Crystal & Space group & System & Theory & Remark & Result \\
\hline
otherwise H-covered Si(001)-2×1 & - & reaction Cl* + H* → HCl(g) (recombinative desorption) with one atom from each of two neighbouring top atoms that aren't dimerised (GeH-Cl and GeH-H), 2.36 nm² cell & transition-state theory on ωB97M-V//r2SCAN+rVV10 with a CCSD(T) cluster correction & r2SCAN+rVV10 missed its lab check on barriers; a higher saddle may lie on the way; a lower path may exist; the surface rearranged as it relaxed & common logarithm of the reaction rate constant over the barrier (s⁻¹) at T = 400 °C -1.2; common logarithm of the reaction rate constant over the barrier (s⁻¹) at T = 600 °C 2.1; common logarithm of the reaction rate constant over the barrier (s⁻¹) at T = 800 °C 4.1; common logarithm of the reaction rate constant over the barrier (s⁻¹) at T = 1000 °C 5.5 \\
C & Fd-3m & Be on C's site & DD-RSH-CAM & - & highest stable defect charge state 1 e; lowest stable defect charge state -2 e \\
HF-mediated B–N bond scission in the SiBN model cluster B(OH)2-NHSiH3 in water & - & 3 further explicit waters, etchant at 1 mol/L, an alternative to the lowest path found, associative path & PBE0-D3(BJ)/SMD//B3LYP-D4 & this method missed its lab check & activation free energy at 25 °C (largest rise from the reactants or any earlier minimum) 75.2 kJ/mol \\
a-InGaZnO (In:Ga:Zn = 2:1:1) & - & O atom (bonded to 3 In; 3.65 Å from the defect) at interstitial H (charge -1; as a hydroxyl; nearest metals Ga at 2.4 Å, Zn at 2.6 Å, Ga at 2.6 Å, Ga at 2.6 Å and In at 2.9 Å) & LAK on r2SCAN geometries & such values missed their lab check; a learned potential made the glass; the structure isn't a minimum in HSE06; metals trap two of the electrons, and in HSE06 such forms are almost never as stable as charge +1; includes a lasting rearrangement of the glass & ¹⁷O C_Q 4.41 MHz \\